Calculated properties

InGaZnO4 (amorphous, bare surface), surface In atom (bonded to 4 O, and to F of the adsorbate; 1.2 Å below the adsorbate-free surface's top heavy atom) beside intact adsorbed SiF4, θ = 0.86 nm⁻² by r2SCAN ΔSCF on r2SCAN+rVV10 geometries (remark: its lab check passed, but had no case like this; one small patch, and a learned potential made the glass) → core-level In 3d5/2 binding-energy shift (relative to the substrate's own line) 0.51 eV, initial-state part of the In 3d5/2 shift (relative to the substrate's own line) 0.28 eV, final-state (screening) part of the In 3d5/2 shift (relative to the substrate's own line) 0.23 eV